DFT results

SrCu2O2 (I4_1/amd); Boltzmann equation in the hybrid HSE06; off-diagonal share of the lattice thermal conductivity at 300 K in an HSE06 BTE calculation 15.48 %; ratio of maximum to minimum directional lattice thermal conductivity at 300 K from the Boltzmann transport equation with HSE06 1.11; smallest principal value of the lattice thermal conductivity tensor at 300 K (HSE06) 2.20 W/(m K); phonon ⟨Γ/ω⟩ at 300 K (HSE06, BTE) 7.50 %; average lattice thermal conductivity at 300 K from the Boltzmann transport equation (HSE06) 2.28 W/(m K)
Zr5CrSb2 (I4/mcm), (110) surface; r²SCAN; γ_surf 1.29 J m⁻²
TaW3(001) surface (Immm); r²SCAN; γ_surf 3.37 J m⁻²
BaSrO2 (R-3m); HSEsol; average volume per atom 18.5 Å3/atom
FeUO4 (Pca21); r2SCAN+U; net magnetization 0.00 μ_B/atom
Bi3SbO7 (P-1); HSE06 with independent particles; Abbe number from the HSE06 band structure 22.1; electronic dielectric constant ε∞ (HSE06, IPA) 4.82; linear absorption coefficient at a wavelength of 248 nm from HSE06 hybrid-functional bands 25.27 per μm
Ag2CuRuO4 (P2/m); r2SCAN+U; maximum atomic magnetic moment μ_max 1.12 Bohr magnetons; saturation magnetic polarisation Js 0.00 T; energetic preference for ferromagnetism over the lowest-lying alternative ordering -55 meV per magnetic atom
MgTi3N4 (Cmmm); r2SCAN with the coupling to phonons; linear specific heat coefficient γel (r2SCAN, incl. any SOC correction) 9.20 mJ/(mol K²)
Cr3Si-type triniobium aluminide; r²SCAN; average volume per atom 17.4 Å3/atom
Na4Sr2MgSi2N6 (C2/m); r²SCAN; net magnetization 0.00 μ_B/atom
Ni4Si (I4/m); r²SCAN; r2SCAN electron-phonon resistivity at 300 K in the lowest-resistivity direction, including any SOC correction 9.86 μΩ cm
HfMoN2(10-12) surface (P6_3/mmc); r²SCAN; vacuum work function 3.92 eV
Sc2TiGeN2 (P63/mmc); r²SCAN; crystallographic density Dx 5.02 g/cm^3; E_compound − E_competing phases 77 meV atom⁻¹; E_coh 5.97 eV atom⁻¹; D(EF) 0.29 per eV per atom
Hf5Sn3 (P63/mcm), (10-10) surface; r2SCAN+rVV10; γ_surf 1.82 J m⁻²
Ba3Lu2O6 (I4/mmm); HSE06; calculated bandgap energy 3.87 eV
Ti5Nb3 (P4/mmm); r²SCAN; E_form 0.07 eV atom⁻¹